## MnVO4 (space group P2_1/c), (001) face, thickness t = 7.3 Å
DFT (PBE) results
surface formation energy: 0.90 J m⁻²

## SiGe7 (space group P-43m)
GFN1-xTB (tight binding) results
Hill-averaged shear modulus G_H: 35.04 GPa
E_VRH: 89.92 GPa
mixing enthalpy (reference states: Si and Ge, both in space group Fd-3m): -18.92 meV per atom
Voigt-Reuss-Hill Poisson ratio ν_VRH: 0.283
Vickers hardness (empirical model): 5.291 GPa
longitudinal wave speed c_L in a polycrystal: 5.000 km/s